With SCAN, we obtain for a nanosheet of GeS2 (remark: doubtful: the result may have an error that comes from the set-up or the analysis; without LO-TO splitting) a highest Γ-point phonon frequency of 465 cm⁻¹.